First-principles data

Compound; System; Method; Remark; Result
ring ligand loss from adsorbed Mo(cyclo[CCHCHCHCH]) to give Mo* and cyclo[CCHCHCHCH]* on the Si termination of Mo₃Si(110); -; optB88-vdW//rev-vdW-DF2; "the same calculation in rev-vdW-DF2 missed its lab check; a much lower path may exist"; barrier height from the adsorbed reactant to the transition state 2.39 eV
reaction RuO(tmm)* → RuO* + tmm* on Ru(10-15); tmm: trimethylenemethane; optB88-vdW//rev-vdW-DF2; the same calculation in rev-vdW-DF2 missed its lab check; barrier height from the adsorbed reactant to the transition state 0.62 eV
the reaction CH2C* → CH2* + C* on Al-terminated θ-CuAl2(001); -; rev-vdW-DF2; this method missed its lab check; barrier height from the adsorbed reactant to the transition state 1.72 eV
the reaction SiCl4* → SiCl3* + Cl* on Ir(111); -; r2SCAN+rVV10//rev-vdW-DF2; "the same calculation in rev-vdW-DF2 missed its lab check; the saddle is mainly another motion than the bond's breaking"; "barrier height from the adsorbed reactant to the transition state 0.51 eV; TS energy vs. gas-phase reactant -0.14 eV"
reaction NH* → H* + N* on Al/Ni-terminated NiAl(110) precovered with 10.7 O per nm²; cell cross-section 0.94 nm^2; rev-vdW-DF2; "this method missed its lab check on clean surfaces' barriers; the surface itself rearranges; the layer rearranges into a higher form than its reference, and a lower one may exist"; barrier height from the adsorbed reactant to the transition state 1.23 eV
surface step Sc(CH₃NCH₂)(ads) → Sc(ads) + CH₃NCH₂(ads) on Al₃Sc(111) with mixed Al/Sc termination; -; rev-vdW-DF2; "this method missed its lab check; the saddle is mainly another motion than the bond's breaking"; barrier height from the adsorbed reactant to the transition state 0.98 eV
the reaction CH3CHCH2* → CH2CHCH2* + H* on Mo(111); -; r2SCAN+rVV10//rev-vdW-DF2; the same calculation in rev-vdW-DF2 missed its lab check; "barrier height from the adsorbed reactant to the transition state 0.27 eV; TS energy vs. gas-phase reactant -1.50 eV"
Al–ligand bond scission in Al(CH₃CH(CH₂)CH₃)F* yielding AlF* and CH₃CH(CH₂)CH₃* on the Al/Ir-terminated (110) surface of IrAl; -; r2SCAN+rVV10//rev-vdW-DF2; the same calculation in rev-vdW-DF2 missed its lab check; barrier height from the adsorbed reactant to the transition state 0.57 eV
SiClF₃(ads) → SiF₃(ads) + Cl(ads) on NiSi(111) with mixed Ni/Si termination; -; RPBE//rev-vdW-DF2; the reactant is unbound in this method, so this means little; barrier height from the adsorbed reactant to the transition state 0.70 eV
the reaction MoO2Cl* → MoOCl* + O* on Mo/Si-terminated tetragonal MoSi2(110); -; r2SCAN+rVV10//rev-vdW-DF2; the same calculation in rev-vdW-DF2 missed its lab check; barrier height from the adsorbed reactant to the transition state 0.18 eV
Ta(HCl)NCl* → TaNCl* + HCl* on TaN(10-11) (ε phase, N-term.); -; r2SCAN+rVV10//rev-vdW-DF2; "the same calculation in rev-vdW-DF2 missed its lab check; a reactant or product has no intact minimum"; barrier height from the adsorbed reactant to the transition state 0.40 eV
the reaction Rh(acac)(CO)2* → Rh(acac)(CO)* + CO* on Rh(111) precovered with 10.2 O per nm²; 1.57 nm² cell, acac: acetylacetonate; rev-vdW-DF2; "this method missed its lab check on clean surfaces' barriers; DFT didn't follow the whole path"; barrier height from the adsorbed reactant to the transition state 0.33 eV
decomposition of adsorbed SiCl₂N(C(CH₃)(NCH₃))(CH₃) to adsorbed N,N'-dimethylacetamidinate and adsorbed SiCl₂ over the Ru/Si-terminated (110) surface of RuSi in the CsCl structure; Me-amd: N,N'-dimethylacetamidinate; optB88-vdW//rev-vdW-DF2; the same calculation in rev-vdW-DF2 missed its lab check; barrier height from the adsorbed reactant to the transition state 0.45 eV
formation of Al(CH₃CH(CH₂)CH₃)* and one Cl adatom from Al(CH₃CH(CH₂)CH₃)Cl* on the Al-terminated (110) surface of γ-phase TiAl; -; RPBE//rev-vdW-DF2; -; barrier height from the adsorbed reactant to the transition state 0.16 eV
AlH₃Cl(ads) → AlH₃(ads) + Cl(ads) on CoAl(110) with mixed Al/Co termination; -; rev-vdW-DF2; this method missed its lab check; barrier height from the adsorbed reactant to the transition state 0.11 eV
the reaction SiFI3* → SiI3* + F* on Si-terminated C49-TiSi2(021) (axes a < c < b); -; optB88-vdW//rev-vdW-DF2; "the same calculation in rev-vdW-DF2 missed its lab check; the path may rise further; only an estimate, as no saddle converged"; "barrier height from the adsorbed reactant to the transition state 0.01 eV; TS energy vs. gas-phase reactant -0.69 eV"
the reaction Co(Cp)* → Co* + (Cp)* on Co/Si-terminated CoSi2(110); -; rev-vdW-DF2; this method missed its lab check; barrier height from the adsorbed reactant to the transition state 0.39 eV
the reaction Pt(cyclo[CCHCHCHCH])* → Pt* + cyclo[CCHCHCHCH]* on Si-terminated PtSi(011) (axes b < a < c); -; r2SCAN+rVV10//rev-vdW-DF2; "the same calculation in rev-vdW-DF2 missed its lab check; the saddle has no imaginary mode on a rigid slab"; barrier height from the adsorbed reactant to the transition state 0.94 eV
O atom transfer from adsorbed CH₃O to the Si-terminated TaSi₂(10-12) surface, leaving CH₃*; -; RPBE//rev-vdW-DF2; "a structure isn't fully relaxed; the surface itself rearranges"; barrier height from the adsorbed reactant to the transition state 1.37 eV
Ti(NH₂)Cl₂* fragmentation step giving TiCl₂* + NH₂* on a TiN(100) slab with an N/Ti mixed termination; -; optB88-vdW//rev-vdW-DF2; the same calculation in rev-vdW-DF2 missed its lab check; barrier height from the adsorbed reactant to the transition state 1.30 eV
the reaction RuCp2* → Ru(cyclo[CCHCHCHCH])(Cp)* + H* on Al-terminated RuAl(100); -; RPBE//rev-vdW-DF2; "the barrier may be too low, as DFT didn't follow the whole path; the reactant is unbound in this method, so this means little"; barrier height from the adsorbed reactant to the transition state 1.30 eV
surface reaction SiF₂N(CH₃)₂(a) → N(CH₃)₂(a) + SiF₂(a) over Ni-terminated Ni₂Si(100) (δ phase, axes b < a < c); -; RPBE//rev-vdW-DF2; -; barrier height from the adsorbed reactant to the transition state 1.26 eV
BF₂* → BF* + F* on W(110); -; rev-vdW-DF2; this method missed its lab check; barrier height from the adsorbed reactant to the transition state 0.29 eV
AlClF₂(ads) → AlF₂(ads) + Cl(ads) on RhAl(110) with mixed Al/Rh termination; -; optB88-vdW//rev-vdW-DF2; the same calculation in rev-vdW-DF2 missed its lab check; "barrier height from the adsorbed reactant to the transition state 0.21 eV; TS energy vs. gas-phase reactant -1.84 eV"